First-principles data

HgZn3Se4 (I-42m) / HSE06 / effective mass of electrons: 0.11 m_0
Cd2Na2RbCsO4 (C2, No. 5) / PBEsol / effective mass of electrons: 0.30 m_0
Cs6O2ClBr (Cmmm) / r2SCAN / effective mass of electrons: 0.38 m_0
CO2 (carbon dioxide) (P4_2/mnm, No. 136) / MGGAC / effective mass of electrons: 0.71 m_0
SnTiBa2O6 (P4/mmm, No. 123), sheared by +3.6% between the [001] and [110] axes / r2SCAN / effective mass of electrons: 0.40 m_0
Pb3ZrTiSnO9 (Cm) / AM05 / effective mass of electrons: 0.38 m_0
orthorhombic beryllium silicon nitride (Pna2_1, No. 33), -1.5% (010) biaxial strain / TASK / effective mass of electrons: 0.45 m_0
Sr2SnO4 (P21/c), +0.8% uniaxial strain along [010] / r2SCAN / effective mass of electrons: 0.41 m_0